Mg<sub>2</sub>Rh<sub>3</sub>Si (No. 65) | optB88-vdW (remark: doubtful: it includes the strain energy of another functional's geometry) | energy of formation: -0.5 eV per atom
Ti<sub>2</sub>W<sub>3</sub> (No. 166) | LDA (remark: doubtful: it includes the strain energy of another functional's geometry) | energy of formation: -0.1 eV per atom
CuZnOS (P3m1) | MACE-MPA-0 (machine-learned potential) | energy of formation: -0.8 eV per atom
Re<sub>4</sub>FeSi<sub>3</sub> (No. 140) | PBEsol | energy of formation: -0.2 eV per atom
TaNbCl<sub>6</sub>Br<sub>2</sub> (No. 5) | LDA (remark: doubtful: it includes the strain energy of another functional's geometry) | energy of formation: -1.5 eV per atom
ScIn2Se4 (R-3m) | r2SCAN (remark: doubtful: it includes the strain energy of another functional's geometry) | energy of formation: -1.0 eV per atom
W<sub>3</sub>Mo<sub>2</sub>S<sub>6</sub>Se<sub>4</sub> (No. 8), ultrathin sheet, 1 layer | r²SCAN+rVV10 (remark: doubtful: it includes the strain energy of another functional's geometry) | energy of formation: -0.8 eV per atom
Cs<sub>2</sub>MgSnTe<sub>4</sub> (No. 121) | HSE06 | energy of formation: -0.9 eV per atom
Mg<sub>2</sub>ZnCdS<sub>3</sub>Se (No. 123) | WC | energy of formation: -0.9 eV per atom
Nb<sub>6</sub>Mo<sub>5</sub>Ru (No. 71) | MACE-MPA-0 (machine-learned potential) | energy of formation: -0.2 eV per atom
TiTaMoAl (No. 99) | GAM (remark: doubtful: it includes the strain energy of another functional's geometry) | energy of formation: -0.3 eV per atom
Cu2ZnSiSe2Te2 (C2) | HSE06 | energy of formation: -0.4 eV per atom
Hf<sub>4</sub>Zr<sub>3</sub>Ti (No. 31) | r2SCAN | energy of formation: 0.0 eV per atom
NaHgPbSb (No. 216) | LDA | energy of formation: -0.2 eV per atom
Rb<sub>2</sub>BaCd<sub>2</sub>Se<sub>4</sub> (No. 12) | WC (remark: doubtful: it includes the strain energy of another functional's geometry) | energy of formation: -1.1 eV per atom
Sr2PtIn6 (P-3m1) | PET-OMat-S (machine-learned potential) | energy of formation: -0.5 eV per atom
YTaIr<sub>2</sub>Sb<sub>2</sub> (No. 31) | HSE06 (remark: doubtful: it includes the strain energy of another functional's geometry) | energy of formation: -1.0 eV per atom
Ta<sub>3</sub>NbAs<sub>4</sub>Se<sub>4</sub> (No. 5) | r²SCAN+SOC | energy of formation: -0.6 eV per atom
Hg7Se2Te5 (Cm) | LDA | energy of formation: -0.2 eV per atom
KInH (No. 166) | PBEsol | energy of formation: -0.2 eV per atom
Ru2Ni3AlSi4 (Cmmm) | MACE-MPA-0 (machine-learned potential) | energy of formation: -0.5 eV per atom
La<sub>3</sub>Au<sub>2</sub>Si<sub>4</sub> (No. 12) | HSE06 (remark: doubtful: it includes the strain energy of another functional's geometry) | energy of formation: -0.9 eV per atom
WRhPt3Ni (Cmcm) | AM05 (remark: doubtful: it includes the strain energy of another functional's geometry) | energy of formation: -0.2 eV per atom
Pt<sub>2</sub>PdSn<sub>6</sub> (No. 164) | r2SCAN (remark: doubtful: it includes the strain energy of another functional's geometry) | energy of formation: -0.4 eV per atom